Computed values

Within DFT-r2SCAN, Sc3Cu8 (No. 12) is found to have a reflectance at 450 nm of 44 %, a reflectance at 550 nm of 49 %, a reflectance at 633 nm of 54 % and a reflectance at 650 nm of 55 %. Within DFT-r2SCAN, HfCoZn3 (No. 11) is found to have a reflectance at 450 nm of 57 %, a reflectance at 550 nm of 57 %, a reflectance at 633 nm of 58 % and a reflectance at 650 nm of 59 %. Y3RhPd2In3 (P-62m) was studied in DFT-r2SCAN, where its reflectance at 450 nm equals 48 %, its reflectance at 550 nm equals 43 %, its reflectance at 633 nm equals 47 % and its reflectance at 650 nm equals 48 %. Ba8Ag2Au3 (No. 65) was studied in DFT-r2SCAN, where its reflectance at 450 nm equals 17 %, its reflectance at 550 nm equals 36 %, its reflectance at 633 nm equals 58 % and its reflectance at 650 nm equals 62 %. Within DFT-r2SCAN, niobium diarsenide (NbAs2) (No. 12) is found to have a reflectance at 450 nm of 50 %, a reflectance at 550 nm of 49 %, a reflectance at 633 nm of 49 % and a reflectance at 650 nm of 48 %. Sr2CaAu4Ga3 (No. 115) was studied in DFT-r2SCAN, where its reflectance at 450 nm equals 57 %, its reflectance at 550 nm equals 60 %, its reflectance at 633 nm equals 65 % and its reflectance at 650 nm equals 66 %. Within r2SCAN+rVV10, LaTh3Bi4 (Cmmm) is found to have a reflectance at 450 nm of 42 %, a reflectance at 550 nm of 36 %, a reflectance at 633 nm of 32 % and a reflectance at 650 nm of 31 %. Mg6PdBi2 (No. 189) was studied in DFT-r2SCAN, where its reflectance at 450 nm equals 57 %, its reflectance at 550 nm equals 58 %, its reflectance at 633 nm equals 57 % and its reflectance at 650 nm equals 57 %. SrAu4In4 (No. 137) was studied in DFT-r2SCAN, where its reflectance at 450 nm equals 67 %, its reflectance at 550 nm equals 68 %, its reflectance at 633 nm equals 69 % and its reflectance at 650 nm equals 70 %. Ca2Pt2AsP (Pmc21) was studied in DFT-r2SCAN, where its reflectance at 450 nm equals 46 %, its reflectance at 550 nm equals 45 %, its reflectance at 633 nm equals 47 % and its reflectance at 650 nm equals 47 %. Within DFT-r2SCAN, Sc2IrGa6 (Cmmm) is found to have a reflectance at 450 nm of 48 %, a reflectance at 550 nm of 52 %, a reflectance at 633 nm of 54 % and a reflectance at 650 nm of 55 %. In6SnBi4 (No. 187) was studied in r2SCAN+rVV10, where its reflectance at 450 nm equals 78 %, its reflectance at 550 nm equals 76 %, its reflectance at 633 nm equals 75 % and its reflectance at 650 nm equals 76 %. Within DFT-r2SCAN, YAu8 (No. 139) is found to have a reflectance at 450 nm of 39 %, a reflectance at 550 nm of 68 %, a reflectance at 633 nm of 76 % and a reflectance at 650 nm of 76 %. Within DFT-r2SCAN, CaZn5Ga7 (No. 44) is found to have a reflectance at 450 nm of 83 %, a reflectance at 550 nm of 81 %, a reflectance at 633 nm of 82 % and a reflectance at 650 nm of 82 %. Within r2SCAN+rVV10, Y8CAs3Te4 (No. 166) is found to have a reflectance at 450 nm of 31 %, a reflectance at 550 nm of 31 %, a reflectance at 633 nm of 30 % and a reflectance at 650 nm of 29 %. Within DFT-r2SCAN, ScAgAuIn (No. 216) is found to have a reflectance at 450 nm of 47 %, a reflectance at 550 nm of 53 %, a reflectance at 633 nm of 61 % and a reflectance at 650 nm of 63 %. Ba2CaPt4Ga3 (No. 115) was studied in DFT-r2SCAN, where its reflectance at 450 nm equals 37 %, its reflectance at 550 nm equals 49 %, its reflectance at 633 nm equals 54 % and its reflectance at 650 nm equals 54 %. Within DFT-r2SCAN, Rh4Zn3Ga (No. 139) is found to have a reflectance at 450 nm of 50 %, a reflectance at 550 nm of 49 %, a reflectance at 633 nm of 46 % and a reflectance at 650 nm of 47 %. Within DFT-r2SCAN, Zr6In5Ga (No. 71) is found to have a reflectance at 450 nm of 46 %, a reflectance at 550 nm of 46 %, a reflectance at 633 nm of 49 % and a reflectance at 650 nm of 49 %. ZnIn5Ga (C2/c) was studied in DFT-r2SCAN, where its reflectance at 450 nm equals 89 %, its reflectance at 550 nm equals 89 %, its reflectance at 633 nm equals 89 % and its reflectance at 650 nm equals 89 %. Cs7Au5H2 (No. 71) was studied in DFT-r2SCAN, where its reflectance at 450 nm equals 12 %, its reflectance at 550 nm equals 8 %, its reflectance at 633 nm equals 7 % and its reflectance at 650 nm equals 7 %. Sc6Te2S (C2/m) was studied in DFT-r2SCAN, where its reflectance at 450 nm equals 38 %, its reflectance at 550 nm equals 46 %, its reflectance at 633 nm equals 48 % and its reflectance at 650 nm equals 49 %. Within DFT-r2SCAN, Y4Ru2Zn (No. 166) is found to have a reflectance at 450 nm of 50 %, a reflectance at 550 nm of 53 %, a reflectance at 633 nm of 55 % and a reflectance at 650 nm of 54 %. Within DFT-r2SCAN, V2WCr (No. 225) is found to have a reflectance at 450 nm of 57 %, a reflectance at 550 nm of 58 %, a reflectance at 633 nm of 58 % and a reflectance at 650 nm of 58 %.